rutile germanium dioxide (P4₂/mnm, tetragonal), Ir_Ge | DD-RSH-CAM | distance from the Ir atom to its nearest neighbour, O (charge 0) 1.94 Å | displacement of the Ir atom from the lattice site (charge 0) 0.01 Å | distance from the Ir atom to its nearest neighbour, O (charge -1) 2.00 Å | displacement of the Ir atom from the lattice site (charge -1) 0.00 Å
ZrB₂ (zirconium diboride) (P6/mmm, hexagonal), interstitial carbon diffusion, C displaces a lattice B atom and takes its site en route, slowest direction [001] | RPBE + harmonic transition-state theory on rescaled r2SCAN geometries and vibrations (remark: not checked against measurements; most of the impurity would be trapped at vacancies, so a measured diffusivity would be lower) | log10 of the diffusivity in m²/s (100 °C) -37.1 | log10 of the diffusivity in m²/s (400 °C) -23.1 | log10 of the diffusivity in m²/s (800 °C) -16.6 | activation energy of diffusion (Arrhenius slope at 400 °C) 2.32 eV | log10 of the diffusion prefactor D0 in m²/s (400 °C) -5.7
F adatom on bare MgO(100) | transition-state theory on r2SCAN+rVV10 (remark: this method missed its lab check on barriers; only a scale, as the barrier is under 3 kT) | rate per path of hopping in the easiest direction (25 °C) 1.8e+12 s⁻¹ | rate per path of hopping in the easiest direction (100 °C) 2.1e+12 s⁻¹ | rate per path of hopping in the easiest direction (250 °C) 2.5e+12 s⁻¹ | rate per path of hopping in the easiest direction (400 °C) 2.7e+12 s⁻¹
gaseous YMe3, name: trimethylyttrium | binary-encounter-Bethe (BEB) theory on G0W0 levels//ωB97X-D3(BJ) (remark: not checked against measurements) | peak total electron-impact ionization cross section 16.4 Å² | electron energy at the peak of the ionization cross section 65 eV
non-crystalline InGaZnO₄ formed by cooling at 3 kelvin per picosecond, O atom (bonded to 1 In, 1 Ga and 2 Zn; 3.58 Å from the defect) at interstitial H (charge -1; as H on metal; nearest metals Zn at 1.6 Å, Ga at 1.7 Å, Zn at 3.0 Å, Ga at 3.2 Å and In at 3.3 Å) | r²SCAN (remark: such values missed their lab check; a learned potential made the glass; usually not the lowest form at this charge; the sign means little, as η is near 1) | quadrupole coupling C_Q of ¹⁷O 2.96 MHz | field-gradient asymmetry η 0.92
CH₃CH(CH₃)OH(ad) → CH₃CH(CH₂)OH(ad) + H(ad) on Cp/Ir(111) (Cp precoverage 1.9 × 10¹⁴ cm⁻²), lateral cell area: 1.61 nm² | harmonic transition-state theory on rev-vdW-DF2 (remark: this method missed its lab check on clean surfaces' barriers; the layer has a lower arrangement that the search missed; may be too fast, as any rise to the separated fragments isn't counted) | log10 of the forward rate constant in s⁻¹ (200 °C) 4.9 | log10 of the forward rate constant in s⁻¹ (300 °C) 6.2 | log10 of the forward rate constant in s⁻¹ (400 °C) 7.0 | log10 of the reaction probability per collision from the gas (300 °C, if the layer doesn't block it) -4.8
gas-phase ligand exchange between BHBr₂ and AlH₃ to form BH₂Br and AlH₂Br | CCSD(T)//ωB97X-D3(BJ) (remark: not checked against measurements) | reaction enthalpy at 298 K -85.4 kJ/mol
Zr in place of one Si atom 5.1 Å below the Si-terminated PtSi(011) surface, axes b < a < c | BEEF-vdW on rescaled rev-vdW-DF2 geometries (remark: the same calculation in rev-vdW-DF2 missed its lab check on pure metals) | substitution energy (Zr taken from solid Zr, Si returned to solid Si) 0.33 eV
diffusion of the interstitial O along the coincidence interface of C54 TiSi2(001) with N-terminated TiN(111), surface meshes matched 7:19, azimuthal rotation 4.2°, epitaxial strains in TiN of -3.1% and -3.6%, Miller indices for a < b < c | GGA-PBEsol (remark: the same calculation in r2SCAN missed its lab check; an idealized interface; some host atoms leave their sites in the lowest form) | segregation energy from the same defect in bulk TiSi2 (negative if bound) -2.44 eV
bare Al(111), O atom (in CO; bonded to C; O-C 1.21 Å) of the adsorbed product of the step Co(C5H5)(CO)* → Co(C5H5)* + CO* (earlier: CoCp(CO)2 dissociates at its bond to CO), coverage 0.91 per nm² | r2SCAN ΔSCF on r2SCAN+rVV10 geometries (remark: its lab check passed, but had no case like this; the product may have lower forms) | core-level O 1s binding energy (from the Fermi level, calibrated to one measured line) 530.17 eV
gaseous TiCl(OH)2, name: chlorodihydroxotitanium | G0W0@ωB97X-D3(BJ)//ωB97X-D3(BJ) (remark: not checked against measurements) | binding energy of occupied level 1 (counted from the highest, with levels of like energy grouped) 8.4 eV | binding energy of occupied level 2 (counted from the highest, with levels of like energy grouped) 11.3 eV | binding energy of occupied level 3 (counted from the highest, with levels of like energy grouped) 11.5 eV | binding energy of occupied level 4 (counted from the highest, with levels of like energy grouped) 12.2 eV | binding energy of occupied level 5 (counted from the highest, with levels of like energy grouped) 12.4 eV | binding energy of occupied level 6 (counted from the highest, with levels of like energy grouped) 12.7 eV
gas-phase dissociation ScCl2(NEtMe) → ScCl(NEtMe) + Cl | CCSD(T)//ωB97X-D3(BJ) (remark: not checked against measurements) | bond dissociation energy at 0 K 5.42 eV
gas-phase protolysis MoHCp(CO)3 + CH3OH → Mo(CH3O)Cp(CO)3 + H2 | ωB97X-D3(BJ) | Mo-H distance (reacting bond in the first reactant) 1.70 Å | Mo-H Mayer bond order (reacting bond in the first reactant) 0.72 | Hirshfeld charge on the Mo in the first reactant 0.30 e | H-O distance (reacting bond in the second reactant) 0.96 Å | H-O Mayer bond order (reacting bond in the second reactant) 0.98
m-hafnium oxide, La_Hf-W_Hf, lowest-energy configuration for each charge state | DD-r2SCAN (remark: not checked against measurements) | relaxation volume (charge +1, Fermi level at the valence band top) 7.9 Å³ | relaxation volume (charge +1, Fermi level at the conduction band bottom) 9.1 Å³ | slope of the formation energy with tensile biaxial strain in the (001) plane (charge +1, Fermi level at the valence band top) -147 meV/% | slope of the formation energy with tensile strain under uniaxial stress along [100] (charge +1, Fermi level at the valence band top) -24 meV/%
clean 2×1-reconstructed Si(001) surface, band of the symmetric Ge-H stretch of GeH2 bonded to two Ge (one mode per cell) at the reacting site after the step Ge2H6(g) → Ge2H5* + H* (at the two atoms of one dimer (bare Si and bare Ge)), A_cell = 2.4 nm² | r2SCAN+rVV10 (remark: the product may have lower forms) | harmonic wavenumber 2106 cm-1 | anharmonic wavenumber (Morse estimate) 2027 cm-1 | harmonic wavenumber with D in place of H 1497 cm-1
β-gallium oxide, Hf_Ga-Va_Ga, first Ga site 4-coordinate by O, mean 1.84 Å, second Ga site 4-coordinate by O, mean 1.84 Å, spin-only moments 1 μB (charge -1) and 0 μB (charge -2), charge -2 in a higher-lying local minimum | HSE (remark: it has rearranged away from the named sites; one charge is never the lowest (negative U)) | mass-weighted displacement ΔQ between the charge states (-1/-2) 2.65 amu^½ Å | largest displacement of an atom between the charge states (-1/-2) 0.18 Å
surface site with coordination number 5 on α-AlF₃(011̄2), ligand transfer F* + SiCl2(CH3)2 → Cl* + SiFCl(CH3)2, which hands Cl to a top Al atom (originally bonded to 5 F), A = 1.92 nm² per surface cell | RPBE//r2SCAN+rVV10 (remark: not checked against measurements; the ligand ends on another atom) | reaction energy (from the most strongly bound state found to the separated products) 0.46 eV
GaAs (gallium arsenide) (F4̄3m, cubic), ordered alloy with Al substituting for 1 of 8 Ga atoms, charge-neutral Ga₇AlAs₈ cell with F4̄3m symmetry, sheared on the (111) plane in the [112̄] direction, remaining stresses relaxed to zero | r²SCAN | strain normal to the plane (at 21% shear strain) 0.1 % | strain normal to the plane (at 24.5% shear strain) 0.0 % | strain normal to the plane (at 28% shear strain) -0.2 % | strain normal to the plane (at 31.5% shear strain) -0.5 % | strain normal to the plane (at 35% shear strain) -0.8 % | strain normal to the plane (at 38.5% shear strain) -1.3 %
CuAu-I ordered In₀.₅Ga₀.₅As, Pd_Ga, overall spin moment 1 μB when the defect charge is 0, 0 μB when it is -1 | HSE | transition level above valence band (0/-1) 0.38 eV | transition level below conduction band (0/-1) 0.25 eV
gas-phase ion-pair formation e⁻ + ZrPh(OMe)3 → ZrPh(OMe)2⁺ (rearranged) + OCH3⁻ + e⁻ | B2GP-PLYP-D3(BJ)//ωB97X-D3(BJ) (remark: not checked against measurements) | thermochemical threshold energy at 0 K 9.19 eV
2H-tungsten diselenide, Nb_W-P_Se, 2H polytype, at the measured lattice, charge 0, Cs symmetry, local vibrational mode: the 2nd highest of 3 | RPBE | harmonic wavenumber 352 cm-1
oxygen vacancy in amorphous mixed In–Ga oxide, metal ratio In:Ga = 3:1, average over samples | HISS + transition-state theory with r2SCAN prefactors (remark: a learned potential made the glass; not checked against measurements) | log10 of the defect's diffusivity in cm²/s (charge +2, at 100 °C) -22.2 | log10 of the defect's diffusivity in cm²/s (charge +2, at 200 °C) -17.7 | log10 of the defect's diffusivity in cm²/s (charge +2, at 300 °C) -14.8
otherwise adsorbate-free Si₀.₅Ge₀.₅(001) 2×1 surface, epitaxially strained to Si (−2.0%), reaction In(CH3)2* → InCH3* + CH3* (decomposition of an adsorbed fragment; the group's CH3 moves to a surface Si atom that is three or more bonds from its site, and its In atom bonds to a surface Si atom that is two bonds from its site) at the two atoms of one dimer (Si-In(CH3)2 and Si-CH3), lateral cell area of 2.36 nm² | transition-state theory on RPBE//r2SCAN+rVV10 (remark: r2SCAN+rVV10 missed its lab check on barriers; a state with two lone dangling bonds may have a lower, spin-polarized form; one random arrangement of the alloy) | log10 of the rate constant of crossing the barrier in s⁻¹ (from the start of the path, 400 °C) 10.9 | log10 of the rate constant of crossing the barrier in s⁻¹ (from the start of the path, 600 °C) 11.2 | log10 of the rate constant of crossing the barrier in s⁻¹ (from the start of the path, 800 °C) 11.5 | log10 of the rate constant of crossing the barrier in s⁻¹ (from the start of the path, 1000 °C) 11.6
h-boron nitride (P6₃/mmc, hexagonal), C_N-Mg_B, at the measured lattice, charge 0, C1 symmetry, atom: the defect's C, with 2 B and 1 Mg as neighbours | r²SCAN | on-site force constant (stiffest axis, with all other atoms held) 55.0 eV/Å² | on-site force constant (middle axis, with all other atoms held) 17.3 eV/Å² | on-site force constant (softest axis, with all other atoms held) 4.30 eV/Å²
amorphous In-Ga-Zn oxide (In:Ga:Zn = 2:1:3), O atom (bonded to 2 In, 1 Ga and 1 Zn; 2.90 Å from the defect) at an O vacancy (charge 0; the missing O was bonded to 2 In and 2 Zn; nearest metals In at 1.6 Å, Zn at 1.8 Å, In at 2.3 Å, Zn at 2.5 Å and Zn at 3.4 Å) | LAK on r2SCAN geometries (remark: such values missed their lab check; a learned potential made the glass) | quadrupole coupling C_Q of ¹⁷O 1.63 MHz
Si vacancy near the interface of Hf₀.₅Zr₀.₅O₂/SiO₂ on (001)-oriented Si, in Si, 1.7 Å from interface 1 (upper Si(001) face in contact with SiO₂), site coordinated by 4 Si | HSE (remark: one site in one model; one charge is only metastable; the defect moves or rebonds away from this site; includes a wider rearrangement of the stack; this method missed its lab check) | transition level above valence band of Si (+2/0) -0.09 eV | transition level below conduction band of Si (+2/0) 1.22 eV | transition level above valence band of amorphous SiO2 (+2/0) 3.88 eV | transition level below conduction band of amorphous SiO2 (+2/0) 3.59 eV | transition level above valence band of amorphous Hf0.5Zr0.5O2 (+2/0) 3.02 eV | transition level below conduction band of amorphous Hf0.5Zr0.5O2 (+2/0) 2.29 eV
H-WTe₂ monolayer on a polar monolayer of CuInP₂S₆, √3×√3 on 1×1 cells, rotated by 30°, the polar layer strained to fit, the polar layer's dipole away from H-WTe2, which lies on its side without the Cu | rev-vdW-DF2 (remark: not checked against measurements; sensitive to the choice of valence shells) | interlayer binding energy 19.99 meV/Å² | interlayer spacing between the facing atomic planes 3.290 Å
SiH3CH3 adsorbed on Si-terminated Mo5Si3(110) | rev-vdW-DF2 (remark: some starts fell apart, so it may be short-lived) | zero-point energy change on adsorption 0 eV | net Bader charge on the adsorbate -0.27 e | work function change on adsorption (one adsorbate per 1.01 nm²) -0.39 eV | highest harmonic wavenumber of the adsorbate 3014 cm-1
monoanion [Zr(C₂H₃O₂)₂(OH)₃]⁻ in water solution, distorted pentagonal bipyramidal, singlet, ligand bound by 4 carboxyl O; ligand, in any protonation state: acetate | ωB97M-V/SMD//B3LYP-D4 with no outer waters | lowest Wiberg bond order from Zr to the ligand's carboxyl O 0.29 | highest Wiberg bond order from Zr to the ligand's carboxyl O 0.34 | lowest Wiberg bond order from Zr to hydroxide 0.76 | highest Wiberg bond order from Zr to hydroxide 0.80
alpha-alumina (R3̄c, rhombohedral), Pt_Al, charge -2, spin 1/2, about C1 symmetry, nucleus: O with 3 Al at 1.78 to 1.88 Å, 2.54 Å from the atom with the most spin | DD-PBE0 on HSE06 geometries (remark: this charge is never the stable one) | isotropic ¹⁷O hyperfine coupling a -31.4 MHz | axial ¹⁷O hyperfine coupling b (A∥ = a + 2b) -7.11 MHz | quadrupole coupling eQVzz/h of ¹⁷O 2.68 MHz | net spin on the atom (in its Voronoi cell) 0.045 electrons
ordered In₀.₇₅Al₀.₂₅As (P4̄3m, cubic), Pb_In, chemically ordered alloy | r2SCAN+rVV10 with HSE06 band edges (remark: this method missed its lab check) | highest stable charge 1 e | lowest stable charge 0.00 e
IrAl (Pm3̄m, cubic), random substitution of aluminum by magnesium, 11.8 defects per 100 lattice sites, i.e. 24% of the Al sublattice | GGA-PBEsol | density 13.4 g/cm³ | volume change from the perfect crystal with as many sites (uncertain by 0.5 points or more) 1.5 %